DFT results

[r2SCAN+SOC] trigonal Cd2HgSSe2 (space group P3m1, No. 156), (11-20) face, t_film = 6.4 Å: electron affinity = 4.21 eV
[DFT-r2SCAN] tetragonal CuOSSc (space group P4/nmm, No. 129), (101) face, t_film = 6.6 Å: electron affinity = 2.97 eV
[r2SCAN+D3(BJ)-ATM+SOC] Pt3S5Te, freestanding sheet (remark: doubtful): electron affinity = 4.23 eV
[vdW-DF3-opt2] cubic AlF6NaTl2 (space group Fm-3m, No. 225), (110) face, t_film = 5.9 Å: electron affinity = 2.94 eV